DFT results

formula  symmetry  system  functional  result
Fe$_{3}$Co$_{2}$Mn  P$\bar{3}$m1  -  DFT (r2SCAN)  mean atomic volume 11.7 Å³ per atom
CrMnAs2  Pmn21  +0.5% biaxial strain in the (100) plane  PBEsol+DMFT  largest local d moment surviving at long times in the paramagnet 1.781 μ_B; instantaneous d-shell moment (maximum over sites) 2.517 μ_B
K$_{4}$NiPdS$_{4}$  C2/m  -1.2% biaxial strain in the (001) plane  hybrid DFT (HSE06)  a-axis lattice constant 9.940 Å; lattice parameter b 7.056 Å; unit-cell edge length c 7.044 Å; volumetric mass density 3.205 g/cm³; mean nearest-neighbour distance 2.648 Å; minimum distance from Pd to its nearest neighbors 2.367 Å
BeHg$_{3}$S$_{4}$  P$\bar{4}$3m  -  MACE-MPA-0 (machine-learned potential)  incompressibility 57 GPa